Calculated properties

rev-vdW-DF2 gives cyclo[CH2CH2CH2CH2CH2CH2] adsorbed on Ru(10-11) a C-C bond length within the adsorbate of 1.53 Å.
rev-vdW-DF2 gives CH₃CH(CH₃)CH₃ adsorbed on Al-terminated γ-TiAl(110) a C-C bond length within the adsorbate of 1.53 Å.
rev-vdW-DF2 predicts that NiO(Me-amd)* on Ni(111) (Me-amd: N,N'-dimethylacetamidinate) has a C-C bond length within the adsorbate of 1.52 Å and a Ni-O bond length within the adsorbate of 1.85 Å.
rev-vdW-DF2 predicts that CH₃CH(CH₃)CH₃/HfN(100) with mixed Hf/N termination (remark: the program warned about an electronic state) has a C-C bond length within the adsorbate of 1.53 Å.
rev-vdW-DF2 predicts that CH₃CH(CH₃)CH₃/TiN(100) with mixed N/Ti termination has a C-C bond length within the adsorbate of 1.53 Å.
rev-vdW-DF2 predicts that Al(Me-amd)Cl adsorbed on Al/Rh-terminated RhAl(110) (Me-amd: N,N'-dimethylacetamidinate) has a C-C bond length within the adsorbate of 1.49 Å and a Al-Cl bond length within the adsorbate of 2.15 Å.
rev-vdW-DF2 predicts that Ti(N(CH3)2)2(C2H5)Cl adsorbed on Al-terminated Al3Ti(110) has a C-C bond length within the adsorbate of 1.54 Å, a Ti-H bond length within the adsorbate of 2.10 Å, a longest Ti-N bond length within the adsorbate of 2.32 Å, a longest C-N bond length within the adsorbate of 1.48 Å and a Ti-Cl bond length within the adsorbate of 2.44 Å.
rev-vdW-DF2 gives W(C₂H₅)F₃(ads) on W(110) a C-C bond length within the adsorbate of 1.53 Å and a longest W-F bond length within the adsorbate of 2.08 Å.
rev-vdW-DF2 predicts that Co(tmeda)Cl2 adsorbed on Al/Co-terminated CoAl(110) (tmeda: tetramethylethylenediamine) (remark: some starts fell apart, so it may be short-lived) has a C-C bond length within the adsorbate of 1.51 Å and a longest Co-Cl bond length within the adsorbate of 2.38 Å.
rev-vdW-DF2 predicts that cyclo[CH2CH2CH2CH2CH2CH2] adsorbed on Cu(111) has a C-C bond length within the adsorbate of 1.53 Å.
rev-vdW-DF2 predicts that CH3CH2CH2CH3 adsorbed on Al/Ir-terminated IrAl(110) has a C-C bond length within the adsorbate of 1.52 Å.